Relaxed structures from a DFT study of interstitial O near the interface of amorphous HfO2 on amorphous InGa3Zn2O8

They can include metastable forms and reference structures, such as a clean host or a free molecule. Learned potentials proposed many of the starting structures, and made any amorphous part.

A periodic cell (Ga30Hf40In10O161Zn20, charge -1, net moment 1 μB), relaxed in r2SCAN:
261
Lattice="11 0 0 0 11 0 0 0 25.96" pbc="T T T"
Ga 0.839 4.823 0.177
O 0.621 1.33 0.367
Ga 1.771 9.399 0.544
O 4.36 0.075 0.646
O 0.456 8.115 0.847
O 10.261 5.834 0.932
O 4.512 6.145 0.906
O 3.424 8.577 0.906
Zn 4.775 2.011 0.972
O 4.239 4.001 1.001
In 9.72 2.411 1.073
O 7.701 9.948 1.331
O 1.825 5.543 1.631
Zn 7.271 0.826 1.695
O 7.181 5.812 1.707
Zn 7.038 7.93 1.766
In 9.786 9.787 1.824
O 1.021 10.39 1.955
Ga 1.395 1.311 2.131
Ga 4.481 9.821 2.076
O 6.331 2.52 2.153
Zn 5.76 4.523 2.199
Ga 0.503 6.769 2.243
O 3.15 1.939 2.252
O 0.591 3.041 2.322
O 8.995 7.763 2.343
O 9.36 0.839 2.469
O 8.912 3.708 2.547
Ga 8.9 5.59 2.533
Zn 2.812 3.889 2.55
In 3.443 6.845 2.58
O 5.24 8.13 2.898
O 5.753 0.026 3.021
O 1.663 7.864 3.179
O 4.335 4.985 3.496
O 10.603 5.784 3.545
O 3.328 10.138 3.496
Zn 7.605 2.819 3.645
Zn 4.051 0.983 3.734
Ga 1.488 9.678 3.742
Ga 0.24 4.06 3.837
O 10.308 9.63 3.999
O 1.167 0.758 4.09
O 8.181 6.035 4.298
In 10.092 0.799 4.493
O 1.967 4.247 4.487
In 9.069 7.935 4.487
Ga 6.761 10.642 4.473
Ga 5.476 7.908 4.732
O 7.134 8.889 4.754
O 8.033 0.978 4.941
O 3.431 6.922 4.925
O 10.283 2.977 5.006
O 6.628 3.541 5.108
Ga 3.475 5.061 5.178
O 3.715 1.908 5.331
Ga 7.199 5.189 5.547
O 1.617 9.355 5.621
O 5.89 6.447 5.734
O 5.902 0.228 5.999
In 1.905 1.226 6.028
Zn 5.072 2.91 6.168
Ga 2.753 8.063 6.159
O 4.581 8.704 6.367
O 9.743 7.895 6.461
O 10.806 0.334 6.571
Zn 10.995 9.331 6.683
Ga 7.461 1.118 6.767
Ga 10.458 3.407 6.775
O 4.079 4.528 6.862
Ga 4.75 10.397 7.125
O 1.065 2.66 7.31
O 10.537 5.147 7.303
O 7.931 5.197 7.275
O 3.038 0.012 7.424
Zn 5.654 7.243 7.428
O 6.315 2.328 7.582
O 9.096 2.33 7.557
Ga 9.119 6.614 7.619
O 2.038 7.447 7.741
O 8.31 10.769 7.803
Ga 9.925 0.649 8.212
O 7.407 7.651 8.242
Zn 0.934 5.889 8.278
O 5.773 10.403 8.644
In 7.698 3.609 8.668
O 0.396 9.817 8.671
Ga 4.21 4.661 8.784
O 4.552 6.654 8.901
Ga 7.449 9.424 8.863
Ga 2.199 10.325 8.915
Zn 1.772 2.656 9.018
Zn 5.464 1.541 9.185
O 3.772 2.864 9.163
O 10.204 6.903 9.213
Ga 2.858 7.387 9.47
O 6.016 4.616 9.603
O 2.373 5.462 9.606
O 3.462 9.174 9.61
O 1.949 0.775 9.976
O 9.914 1.016 10.044
Ga 10.722 8.688 10.017
O 7.186 2.043 10.077
O 8.95 9.332 10.138
In 6.331 6.64 10.197
O 8.871 4.16 10.439
O 6.433 8.827 10.495
O 1.337 7.83 10.612
Ga 9.563 5.87 10.676
Ga 4.881 9.899 10.679
O 4.851 0.723 10.803
O 1.135 3.143 10.759
Ga 8.308 0.926 11.014
Zn 0.491 0.444 11.145
In 3.307 1.998 11.216
O 8.156 6.853 11.191
Ga 1.846 4.803 11.418
Zn 7.207 3.468 11.532
O 3.544 4.026 11.7
O 10.98 5.327 11.69
Ga 7.961 8.798 11.694
O 5.075 6.694 11.873
O 0.089 9.605 11.862
In 10.261 3.146 12.012
O 7.693 10.674 12.21
O 4.541 9.39 12.4
O 8.333 2.103 12.498
Ga 4.734 5.071 12.533
Ga 1.138 8.039 12.501
O 10.956 1.29 12.811
O 2.115 6.32 12.826
O 2.785 0.925 12.921
O 6.246 4.139 12.967
Zn 5.697 8.065 13.2
O 1.278 3.717 13.326
O 10.591 7.407 13.409
O 7.603 8.235 13.387
Zn 10.368 10.406 13.467
Zn 3.454 10.218 13.636
O 9.703 4.198 13.805
Hf 0.249 5.517 13.875
Hf 7.4 0.796 14.081
Hf 1.535 1.93 14.098
O 2.11 8.618 14.059
O 4.308 5.24 14.383
Zn 8.92 7.434 14.545
O 5.71 2.024 14.685
Hf 3.178 6.92 14.717
O 8.919 10.673 14.724
Hf 5.762 4.017 15.038
O 4.917 7.939 14.972
O 0.548 10.823 15.044
O 8.44 2.13 15.327
O 6.119 10.605 15.259
O 1.661 5.664 15.369
O 2.998 2.423 15.488
O 3.304 10.56 15.533
O 7.349 5.055 15.585
O 10.074 5.945 15.614
O 0.344 2.238 15.729
Hf 9.153 4.067 15.813
Hf 9.929 0.852 16.096
Hf 4.589 0.99 16.098
O 7.944 7.878 16.157
Hf 1.557 9.463 16.156
Hf 6.158 8.856 16.433
O 2.696 7.671 16.605
O 10.991 8.107 16.696
O 5.408 3.941 17.02
Hf 1.816 2.997 17.143
O 10.963 4.131 17.068
Hf 0.692 6.212 17.093
O 10.122 10.376 17.474
O 5.93 1.186 17.584
O 5.473 7.164 17.55
O 8.442 4.268 17.716
Hf 9.129 8.488 17.739
Hf 6.851 5.612 17.814
O 9.508 1.832 17.86
O 3.487 1.881 17.875
O 4.937 9.686 17.932
O 7.491 9.699 17.891
O 2.136 10.098 17.888
O 2.191 4.83 18.012
Hf 3.683 8.062 18.448
O 1.036 1.765 18.522
O 8.232 6.844 18.68
Hf 5.266 2.828 18.789
Hf 10.054 3.648 18.904
O 10.747 5.772 18.908
O 1.653 7.507 18.983
Hf 10.062 0.406 19.233
Hf 6.402 10.939 19.216
Hf 2.674 0.499 19.311
O 6.114 4.731 19.436
O 10.129 8.442 19.538
O 6.928 2.081 19.728
O 3.839 6.448 19.698
Hf 1.772 5.615 19.932
O 4.628 0.926 19.956
O 3.238 9.421 20.088
O 8.358 10.796 20.112
O 0.76 10.789 20.178
O 0.734 3.885 20.294
O 8.869 4.536 20.275
O 9.865 2.073 20.413
O 4.192 3.445 20.427
Hf 9.453 6.511 20.461
Hf 0.962 8.767 20.523
O 6.125 9.743 20.924
O 2.365 1.609 21.097
Hf 7.556 3.279 21.228
Hf 4.712 5.312 21.233
O 0.404 6.781 21.268
O 8.017 7.676 21.311
Hf 0.547 2.259 21.503
O 2.639 5.566 21.76
Hf 8.086 9.622 21.805
Hf 4.349 9.061 21.877
O 10.261 9.432 21.932
Hf 4.196 2.024 22.014
O 6.614 4.909 22.005
O 5.26 7.177 22.072
O 2.274 8.418 22.14
O 6.23 2.099 22.393
O 9.118 5.758 22.491
O 4.207 10.978 22.507
O 8.699 2.814 22.828
O 4.226 3.94 22.916
Hf 7.221 6.679 22.975
O 0.439 3.455 23.076
Hf 1.633 6.743 23.105
O 0.405 0.917 23.183
O 7.189 8.706 23.479
O 8.665 10.771 23.459
Hf 10.66 10.138 23.734
Hf 9.657 4.342 23.816
O 3.134 1.709 23.995
O 0.351 8.201 23.983
O 4.222 8.966 24.002
Hf 7.153 2.107 24.3
O 3.104 6.347 24.42
O 0.266 5.782 24.482
O 6.09 0.243 24.588
Hf 1.24 2.16 24.64
O 5.753 5.917 24.555
Hf 3.937 10.896 24.569
O 8.418 6.623 24.771
Hf 4.156 4.425 24.853
O 1.896 10.336 24.944
O 8.034 3.89 24.979
O 5.497 2.846 25.15
Hf 7.502 9.945 25.155
O 2.219 3.855 25.292
Hf 4.605 7.498 25.343
Hf 10.171 7.341 25.383
O 10.629 3.481 25.497
O 9.593 9.408 25.473
O 8.222 1.222 25.847
Zn 7.224 5.402 25.815
O 6.271 8.42 25.957

A periodic cell (Ga30Hf40In10O161Zn20, net moment 2 μB), relaxed in r2SCAN:
261
Lattice="11 0 0 0 11 0 0 0 25.96" pbc="T T T"
O 6.3 8.398 0.021
Ga 0.842 4.814 0.177
O 0.584 1.313 0.371
Ga 1.771 9.388 0.547
O 4.387 0.084 0.64
Zn 4.752 2.038 0.943
O 0.43 8.127 0.865
O 3.432 8.584 0.901
O 4.268 4.04 0.978
O 10.254 5.838 0.953
O 4.561 6.197 0.984
In 9.715 2.406 1.088
O 7.645 9.976 1.322
O 1.837 5.545 1.619
Zn 7.212 0.819 1.691
O 7.204 5.8 1.697
Zn 7.022 7.872 1.77
In 9.807 9.782 1.812
O 1.044 10.396 1.955
Ga 1.397 1.319 2.126
O 6.344 2.524 2.116
Ga 4.487 9.829 2.06
O 3.15 1.961 2.23
Zn 5.749 4.563 2.197
Ga 0.529 6.765 2.242
O 0.573 3.037 2.325
O 8.936 7.816 2.323
O 9.314 0.808 2.463
Zn 2.826 3.909 2.542
Ga 8.915 5.57 2.535
O 8.903 3.694 2.558
In 3.455 6.863 2.629
O 5.261 8.162 2.909
O 5.794 0.065 3.004
O 1.676 7.88 3.172
O 4.34 4.98 3.507
O 10.606 5.796 3.543
O 3.358 10.162 3.49
Zn 4.046 1.011 3.725
Zn 7.594 2.818 3.659
Ga 1.503 9.695 3.744
Ga 0.246 4.062 3.845
O 10.32 9.627 3.977
O 1.171 0.763 4.081
O 8.178 6.051 4.276
In 10.095 0.797 4.497
O 1.973 4.263 4.467
In 9.076 7.944 4.487
Ga 6.777 10.67 4.486
Ga 5.504 7.944 4.747
O 7.155 8.92 4.757
O 8.039 1.011 4.94
O 3.427 6.92 4.929
O 10.288 2.979 5.008
O 6.606 3.565 5.09
Ga 3.478 5.059 5.19
O 3.706 1.932 5.319
Ga 7.203 5.202 5.54
O 1.631 9.365 5.613
O 5.902 6.469 5.727
O 5.899 0.255 5.992
In 1.906 1.225 6.034
Zn 5.07 2.914 6.178
Ga 2.762 8.07 6.163
O 4.591 8.717 6.358
O 9.757 7.896 6.452
O 10.811 0.333 6.558
Zn 0.013 9.327 6.692
Ga 7.474 1.133 6.78
Ga 10.459 3.411 6.781
O 4.085 4.537 6.866
Ga 4.759 10.408 7.126
O 1.066 2.659 7.311
O 7.94 5.2 7.261
O 10.544 5.152 7.3
O 3.044 0.016 7.42
Zn 5.661 7.239 7.434
O 6.321 2.342 7.58
O 9.098 2.329 7.556
Ga 9.123 6.622 7.619
O 2.038 7.463 7.74
O 8.323 10.769 7.788
Ga 9.938 0.643 8.213
O 7.418 7.656 8.232
Zn 0.934 5.899 8.286
O 5.789 10.419 8.633
In 7.703 3.622 8.672
O 0.398 9.833 8.668
Ga 4.21 4.668 8.794
O 4.554 6.662 8.9
Ga 7.456 9.429 8.858
Ga 2.207 10.335 8.919
Zn 1.775 2.664 9.021
Zn 5.471 1.55 9.187
O 3.776 2.867 9.158
O 10.209 6.912 9.21
Ga 2.862 7.396 9.471
O 6.019 4.626 9.6
O 2.378 5.47 9.604
O 3.473 9.183 9.602
O 1.954 0.783 9.979
O 9.919 1.022 10.043
Ga 10.725 8.701 10.019
O 7.191 2.053 10.075
O 8.952 9.343 10.133
In 6.332 6.646 10.203
O 8.873 4.17 10.438
O 6.434 8.833 10.487
O 1.343 7.842 10.608
Ga 9.567 5.879 10.676
Ga 4.884 9.902 10.686
O 4.856 0.725 10.799
O 1.138 3.151 10.76
Ga 8.311 0.931 11.01
Zn 0.496 0.455 11.15
In 3.316 2.003 11.215
O 8.161 6.866 11.188
Ga 1.85 4.81 11.42
Zn 7.215 3.472 11.539
O 3.551 4.033 11.69
O 10.982 5.334 11.689
Ga 7.961 8.808 11.69
O 5.077 6.7 11.876
O 0.091 9.612 11.857
In 10.267 3.149 12.01
O 7.69 10.682 12.205
O 4.541 9.393 12.404
O 8.343 2.106 12.495
Ga 4.739 5.074 12.531
Ga 1.142 8.046 12.499
O 10.969 1.297 12.82
O 2.115 6.327 12.824
O 2.8 0.935 12.926
O 6.248 4.142 12.973
Zn 5.699 8.069 13.204
O 1.287 3.73 13.325
O 10.594 7.417 13.41
O 7.603 8.246 13.383
Zn 10.37 10.407 13.465
Zn 3.453 10.222 13.639
O 9.708 4.199 13.805
Hf 0.247 5.525 13.873
Hf 7.405 0.799 14.078
Hf 1.551 1.947 14.094
O 2.113 8.62 14.061
O 4.302 5.239 14.378
Zn 8.926 7.454 14.539
O 5.72 2.024 14.686
Hf 3.179 6.92 14.714
O 8.917 10.671 14.722
Hf 5.748 4.015 15.039
O 4.918 7.939 14.976
O 0.535 10.796 15.047
O 8.455 2.132 15.324
O 6.119 10.606 15.263
O 1.66 5.666 15.367
O 3.02 2.442 15.487
O 3.299 10.566 15.537
O 7.334 5.058 15.594
O 10.071 5.95 15.614
O 0.381 2.206 15.743
Hf 9.138 4.079 15.804
Hf 9.934 0.846 16.093
Hf 4.591 0.989 16.091
O 7.947 7.883 16.154
Hf 1.558 9.455 16.153
Hf 6.16 8.853 16.431
O 2.698 7.664 16.608
O 10.992 8.102 16.706
O 5.405 3.937 17.028
Hf 1.822 2.989 17.143
O 10.959 4.122 17.055
Hf 0.69 6.204 17.087
O 10.111 10.371 17.479
O 5.924 1.177 17.591
O 5.475 7.159 17.553
O 8.441 4.262 17.717
Hf 9.129 8.482 17.739
Hf 6.847 5.604 17.814
O 9.511 1.825 17.861
O 3.482 1.865 17.874
O 4.937 9.678 17.944
O 7.488 9.691 17.9
O 2.133 10.085 17.895
O 2.186 4.822 18.016
Hf 3.684 8.056 18.443
O 1.033 1.77 18.541
O 8.234 6.836 18.68
Hf 5.26 2.82 18.785
Hf 10.056 3.64 18.892
O 10.752 5.761 18.911
O 1.655 7.497 18.993
Hf 10.053 0.401 19.233
Hf 6.392 10.925 19.211
Hf 2.659 0.491 19.305
O 6.113 4.719 19.447
O 10.128 8.431 19.547
O 6.918 2.068 19.732
O 3.843 6.44 19.698
Hf 1.774 5.604 19.932
O 4.615 0.918 19.969
O 3.231 9.405 20.099
O 8.351 10.786 20.118
O 0.749 10.777 20.179
O 0.726 3.884 20.312
O 8.867 4.529 20.267
O 9.847 2.071 20.418
O 4.166 3.439 20.408
Hf 9.458 6.502 20.452
Hf 0.966 8.757 20.519
O 6.12 9.729 20.933
O 2.346 1.592 21.106
Hf 7.568 3.267 21.212
Hf 4.718 5.298 21.211
O 0.405 6.777 21.28
O 8.014 7.662 21.314
Hf 0.533 2.257 21.502
O 2.645 5.571 21.767
Hf 8.082 9.61 21.795
Hf 4.345 9.044 21.875
O 10.246 9.426 21.947
Hf 4.184 1.998 21.983
O 6.613 4.889 22.011
O 5.262 7.158 22.082
O 2.268 8.417 22.162
O 6.224 2.089 22.389
O 9.118 5.736 22.486
O 4.191 10.959 22.508
O 8.688 2.802 22.834
O 4.218 3.916 22.886
Hf 7.223 6.655 22.959
O 0.425 3.442 23.092
Hf 1.628 6.74 23.103
O 0.389 0.906 23.19
O 7.194 8.682 23.486
O 8.645 10.777 23.469
Hf 10.65 10.13 23.739
Hf 9.646 4.33 23.824
O 3.12 1.701 23.995
O 0.339 8.194 24.003
O 4.24 8.953 24.017
Hf 7.131 2.08 24.269
O 0.265 5.776 24.498
O 3.1 6.332 24.452
O 6.081 0.227 24.562
Hf 1.225 2.144 24.641
O 5.737 5.884 24.579
Hf 3.923 10.887 24.562
Hf 4.14 4.389 24.805
O 8.419 6.566 24.765
O 8.038 3.828 25.008
O 1.892 10.331 24.95
O 5.482 2.821 25.123
Hf 7.486 9.931 25.117
O 2.217 3.83 25.305
Hf 4.6 7.473 25.346
Hf 10.154 7.326 25.391
O 10.622 3.478 25.512
O 9.564 9.401 25.491
Zn 7.218 5.35 25.807
O 8.162 1.176 25.904

A periodic cell (Ga30Hf40In10O161Zn20), relaxed in r2SCAN:
261
Lattice="11 0 0 0 11 0 0 0 25.96" pbc="T T T"
Ga 0.909 4.914 0.134
O 6.206 8.387 0.056
O 0.686 1.349 0.383
Ga 1.841 9.347 0.572
O 4.477 5.681 0.687
O 4.304 10.983 0.678
O 10.311 5.855 0.919
O 0.444 8.15 0.852
Zn 4.84 1.834 1.03
O 3.488 8.49 1.005
In 9.803 2.442 1.107
O 7.713 9.927 1.337
Zn 7.349 0.835 1.725
O 1.828 5.499 1.698
O 7.173 5.824 1.699
Zn 7.066 7.942 1.802
In 9.818 9.778 1.816
O 1.101 10.383 1.961
Ga 1.452 1.284 2.141
Zn 5.723 4.547 2.114
Ga 4.524 9.759 2.115
O 3.198 2.029 2.196
O 6.259 2.608 2.166
Ga 0.502 6.779 2.256
O 9.01 7.738 2.345
O 0.612 3.002 2.413
O 9.377 0.842 2.468
Ga 8.892 5.616 2.538
In 3.466 6.758 2.475
O 8.931 3.727 2.556
Zn 2.63 3.839 2.698
O 5.256 8.04 2.89
O 5.801 0.045 2.983
O 1.708 7.853 3.149
O 4.247 4.897 3.377
O 3.392 10.15 3.532
Zn 7.6 2.854 3.639
O 10.592 5.797 3.554
Zn 4.083 1.002 3.727
Ga 1.543 9.659 3.744
Ga 0.166 4.068 3.889
O 10.312 9.62 3.971
O 1.201 0.741 4.091
O 8.171 6.038 4.299
In 10.108 0.777 4.501
In 9.069 7.937 4.497
Ga 6.766 10.633 4.473
O 1.9 4.262 4.575
Ga 5.464 7.862 4.734
O 7.115 8.871 4.725
O 8.039 0.962 4.935
O 3.466 6.882 4.886
O 10.239 2.959 5.033
O 6.624 3.54 5.104
Ga 3.468 5.035 5.174
O 3.7 1.98 5.276
Ga 7.22 5.175 5.563
O 1.625 9.299 5.604
O 5.889 6.409 5.738
O 5.879 0.232 5.974
In 1.923 1.248 6.027
Ga 2.764 8.007 6.138
Zn 5.081 2.897 6.179
O 4.582 8.674 6.356
O 9.745 7.891 6.463
O 10.822 0.318 6.56
Zn 0.02 9.311 6.688
Ga 7.465 1.101 6.763
Ga 10.449 3.392 6.802
O 4.081 4.516 6.853
Ga 4.751 10.368 7.111
O 1.063 2.652 7.318
O 10.54 5.139 7.297
O 7.945 5.18 7.285
O 3.044 0.009 7.397
Zn 5.662 7.22 7.43
O 6.322 2.311 7.578
O 9.096 2.306 7.57
Ga 9.127 6.607 7.626
O 2.043 7.418 7.723
O 8.319 10.746 7.783
Ga 9.934 0.621 8.21
O 7.412 7.637 8.238
Zn 0.937 5.868 8.281
O 5.783 10.394 8.618
In 7.701 3.593 8.678
O 0.4 9.814 8.664
Ga 4.213 4.653 8.786
O 4.552 6.64 8.898
Ga 7.452 9.412 8.857
Ga 2.205 10.328 8.899
Zn 1.773 2.652 9.026
Zn 5.471 1.52 9.179
O 3.776 2.856 9.155
O 10.21 6.896 9.214
Ga 2.857 7.38 9.46
O 6.02 4.608 9.599
O 2.373 5.454 9.606
O 3.469 9.168 9.576
O 1.956 0.769 9.971
O 9.918 1.001 10.042
Ga 10.725 8.687 10.018
O 7.185 2.032 10.083
O 8.951 9.325 10.131
In 6.336 6.632 10.195
O 8.873 4.154 10.445
O 6.433 8.825 10.489
O 1.345 7.836 10.607
Ga 9.565 5.866 10.678
Ga 4.872 9.881 10.675
O 4.849 0.704 10.791
O 1.135 3.135 10.764
Ga 8.315 0.919 11.016
Zn 0.499 0.445 11.147
In 3.318 1.991 11.211
O 8.158 6.852 11.193
Ga 1.847 4.798 11.417
Zn 7.209 3.461 11.536
O 3.545 4.021 11.695
O 10.984 5.324 11.69
Ga 7.961 8.796 11.692
O 5.075 6.691 11.863
O 0.089 9.607 11.861
In 10.264 3.143 12.015
O 7.707 10.67 12.217
O 4.518 9.373 12.391
O 8.338 2.099 12.502
Ga 4.732 5.071 12.524
Ga 1.139 8.045 12.498
O 10.965 1.291 12.818
O 2.114 6.326 12.827
O 2.797 0.933 12.925
O 6.244 4.139 12.965
Zn 5.691 8.06 13.192
O 1.282 3.721 13.332
O 10.589 7.409 13.403
O 7.594 8.237 13.385
Zn 10.362 10.409 13.467
Zn 3.458 10.222 13.636
O 9.705 4.2 13.808
Hf 0.249 5.522 13.87
Hf 7.41 0.805 14.083
Hf 1.545 1.935 14.099
O 2.105 8.625 14.063
O 4.301 5.247 14.373
Zn 8.917 7.442 14.536
O 5.72 2.029 14.689
Hf 3.175 6.926 14.711
O 8.92 10.677 14.739
Hf 5.75 4.022 15.029
O 4.912 7.949 14.967
O 0.536 10.816 15.049
O 8.454 2.138 15.337
O 6.117 10.618 15.262
O 1.657 5.67 15.37
O 3.017 2.436 15.489
O 3.303 10.576 15.533
O 7.336 5.069 15.581
O 10.069 5.958 15.612
O 0.373 2.22 15.751
Hf 9.137 4.085 15.808
Hf 9.934 0.857 16.108
Hf 4.594 1 16.1
Hf 1.561 9.472 16.149
O 7.938 7.878 16.156
Hf 6.158 8.866 16.418
O 2.691 7.68 16.603
O 10.985 8.121 16.693
O 5.406 3.949 17.012
Hf 1.821 3.009 17.14
O 10.952 4.135 17.063
Hf 0.676 6.22 17.077
O 5.467 7.191 17.543
O 10.116 10.39 17.497
O 5.939 1.213 17.6
O 8.434 4.28 17.718
Hf 9.126 8.504 17.729
Hf 6.841 5.636 17.788
O 9.505 1.833 17.887
O 3.493 1.89 17.881
O 4.936 9.714 17.928
O 7.486 9.71 17.884
O 2.134 10.111 17.893
O 2.181 4.839 18.012
Hf 3.676 8.085 18.433
O 1.047 1.812 18.553
O 8.226 6.859 18.682
Hf 5.268 2.857 18.79
Hf 10.049 3.65 18.901
O 10.742 5.782 18.91
O 1.64 7.529 18.984
Hf 6.376 10.939 19.198
Hf 10.026 0.408 19.263
Hf 2.661 0.522 19.307
O 6.055 4.788 19.4
O 10.121 8.465 19.535
O 3.826 6.466 19.665
O 6.904 2.116 19.78
Hf 1.762 5.629 19.912
O 4.618 0.936 19.983
O 3.23 9.427 20.09
O 8.306 10.819 20.113
O 0.758 10.817 20.171
O 0.714 3.906 20.326
O 8.851 4.535 20.268
O 9.851 2.082 20.447
O 4.182 3.443 20.43
Hf 9.429 6.516 20.439
Hf 0.956 8.802 20.485
O 6.098 9.741 20.919
O 2.365 1.606 21.138
Hf 4.722 5.329 21.172
Hf 7.603 3.256 21.275
O 0.371 6.83 21.273
O 8.037 7.7 21.325
Hf 0.554 2.277 21.519
O 2.626 5.615 21.726
Hf 8.04 9.647 21.81
Hf 4.347 9.045 21.869
O 10.187 9.565 21.897
Hf 4.221 2.004 21.996
O 6.626 4.9 21.961
O 5.276 7.177 22.017
O 2.24 8.481 22.154
O 6.241 2.118 22.494
O 9.102 5.719 22.495
O 4.217 10.962 22.531
O 8.742 2.766 22.89
O 4.26 3.968 22.899
Hf 7.217 6.667 22.959
Hf 1.541 6.82 23.039
O 0.502 3.466 23.11
O 0.437 0.938 23.25
O 7.164 8.705 23.491
O 8.582 10.821 23.499
Hf 10.575 10.191 23.721
Hf 9.688 4.343 23.831
O 0.186 8.235 23.886
O 4.292 8.901 24.011
O 3.215 1.735 24.052
O 3.236 6.212 24.129
Hf 7.211 2.107 24.366
O 0.237 5.79 24.436
O 5.799 5.922 24.476
Hf 3.936 10.844 24.576
O 6.091 0.283 24.706
Hf 1.303 2.194 24.666
Hf 4.262 4.328 24.822
O 8.412 6.671 24.777
O 8.042 3.92 24.98
O 1.967 10.276 24.974
O 2.446 6.996 25.103
Hf 7.459 9.894 25.174
O 5.523 2.904 25.412
O 2.361 3.872 25.437
Hf 4.59 7.424 25.373
Hf 10.16 7.373 25.373
O 10.711 3.515 25.522
O 9.56 9.438 25.487
Zn 7.231 5.445 25.801
O 8.268 1.296 25.92
